Task: estimate the PBEsol result for cesium bismuth fluoride (CsBi2F7) [No. 65].
Answer: volume 19.5 Å³/atom

Task: estimate the LDA result for In2SeBr6 [I4/m].
Answer: elastic constant C33 40.18 GPa, elastic constant C44 5.64 GPa, highest zone-centre vibration of the computed cell 220.7 cm⁻¹, Poisson's ratio (Hill average) 0.379, longitudinal speed of sound in a polycrystal 2.647 km/s and transverse speed of sound in a polycrystal 1.171 km/s

Q: What does rev-vdW-DF2 give for Sb2Se2Te [No. 166] (-1% uniaxial strain along [0001])?
A: The mean transverse strain is 0.245 %.

Q: What does MACE-MPA-0 (machine-learned potential) give for ordered Zr1.5Ti0.5N2O [No. 38]?
A: The volume is 17.2 Å³/atom.